crystal & symmetry & case & functional & remark & E_vac − E_VBM [eV] & lab value \\
\hline
Al2NP & P3m1 & (11-20) surface, 3.4 Å film & vdW-DF-C09 & - & 5.7 & - \\
LiN3Si2(1 1 0) surface & Cmc21 & 4.6 Å thick layer & DFT (PBEsol) & - & 5.2 & - \\
zincblende aluminum nitride(1 1 0) surface & - & 7.7 Å thick layer & DFT (PBEsol) & - & 5.5 & AlN (P63mc): ionisation energy 9.5 eV (air-exposed epitaxial film, unchanged after sputter and anneal, synchrotron ARUPS) \\
Sb4Se3Te3 & - & Bi_Te (site 2 of 3) in a sheet, dopant: Bi, 8.33% & HSE06 hybrid DFT & doubtful & 5.2 & - \\
monoclinic hafnia(0 0 1) surface & P21/c & 10.3 Å thick layer & DFT (PBEsol) & - & 7.1 & - \\
BiLi2NbO6(11-20) surface & R-3 & 5.3 Å thick layer & DFT (PBE) & - & 6.7 & - \\
CdMnS2(11-20) surface & R3m & 8.2 Å thick layer & DFT (PBE) & not the ground state & 4.9 & - \\
S3SeW2 & Cm & isolated sheet, 2 ML & DFT (PBEsol) & doubtful & 5.4 & - \\